Calculated properties

| compound | symmetry | system | method | remark | result | experiment |
|---|---|---|---|---|---|---|
| O20 P4 Ta1 V3 | P4 | - | r2SCAN+U | - | bulk modulus 54 GPa | - |
| lutetium disilicate (Lu2Si2O7) | C2/m | - | r2SCAN, Reuss's bound at 300 K | - | Reuss bulk modulus at 300 K by r2SCAN 154.3 GPa | - |
| spinel cadmium aluminum oxide | - | - | HSE06 with spin-orbit coupling where it matters | - | mean electron effective mass 0.35 electron masses | - |
| Cu1 Li1 S4 Si1 Sr1 | Pc | - | r2SCAN | - | volume 21.0 Å³ per atom | - |
| ordered Mg0.5Zn0.5O | Pna2_1 | - | r2SCAN, at 0 K, by one route | - | spontaneous polarisation 80.8 μC/cm² | - |
| (SF3)(BF4) | I222 | (110) surface | r2SCAN+rVV10 | - | ionization potential 9.40 eV | - |
| Cu3 K2 Se3(10-10) surface | P6_3/mcm | - | r2SCAN+rVV10 | - | surface energy 0.36 J/m² | - |
| Cd1 Lu3 O1 | Pm-3m | - | r2SCAN | - | volume 19.9 Å³ per atom | - |
| As4 Cl3 Ga4 H4 I1 | Pm | - | r2SCAN+rVV10 with independent particles and HSE06's gap, at long wavelengths | - | long-wave birefringence by independent particles 0.304; long-wave refractive index by independent particles 2.35 | - |
| Ge1 Ir1 Os1 P3 | Pm | - | HSE06 | - | calculated band gap 0.41 eV | - |
| B1 magnesium telluride | - | - | r2SCAN+rVV10 | - | formation energy -0.99 eV per atom | MgTe (wurtzite (B4), P63mc): formation enthalpy = -208 kJ/mol (298 K) |
| Mg2Fe3GeSi2N8 | P-4 | double counting: fixed, bands: r2scan, kelvin: 600 | r2SCAN+DMFT at 600 K with a fixed double counting, paramagnetic, with an assumed rate for phonons | - | resistivity at 600 K by DMFT 6860 μΩ cm | - |
| CuPt-ordered InGaSb2 | R3m | - | HSEsol | without spin-orbit coupling | calculated band gap 0.19 eV | Ga0.5In0.5Sb (alloy, F-43m): band gap = 0.34 eV |
| B1 Be1 Mg1 N1 | P-3m1 | - | r2SCAN | - | logarithmic mean energy of the phonons that couple in r2SCAN 61.7 meV; London penetration depth without defects in r2SCAN 89 nm; coherence length without defects in r2SCAN 43 nm; spread of the superconducting gap over the Fermi surface in r2SCAN 163 %; product of λ and the phonons' mean square energy in r2SCAN 2900 meV² | - |
| ZrZn3 | P63/mmc | - | PBEsol | - | calculated band gap 0.00 eV | - |
| Bi2 La2 O7 | Fd-3m | - | r2SCAN | - | least plasma energy over polarisations 1.65 eV; ratio of the second-greatest to the greatest of the three principal plasma energies 1; share of sunlight that a flat surface absorbs 80 %; transmittance of daylight through a film 10 nm thick 83 %; plasmonic quality −ε1/ε2 at 633 nm 0.00; reflectance at 633 nm 16 % | - |